DFT results

amorphous HfO2 with 6.7 OH per nm², reaction HfCl4 → HfCl3* + Cl* at a full inhibitor layer of phenylphosphonic acid (bound by PhPO3H2 + OH* → PC6H5O3* + H* + H2O; 3.3 per nm²), less one molecule per cell,, 1.19 nm² cell by r²SCAN+rVV10 (remark: one patch of a glass that a learned potential made) → Bader charge on the reacting O atom in the transition state -1.30 e, Bader charge on the reacting Cl atom in the transition state -0.66 e